| Compound | Case | Theory | Remark | Equilibrium charge state for E_F = E_VBM of a-Si3N4 [e] | Stable charge state at the CBM of amorphous Si3N4 [e] |
|---|---|---|---|---|---|
| nitrogen interstitial close to the SiO2/Si3N4 interface | 1.2 Å into the amorphous SiO2 from interface 1, bonded to 1 N at charge +3, bonded to 3 Si at charge -3 | DFT-HSE06 | one site in one model; shallow levels aren't counted; includes a wider rearrangement of the stack; its rebonding leaves an atom further out short of a bond; the defect moves or rebonds away from this site; its depth differs with its charge | 2 | -3 |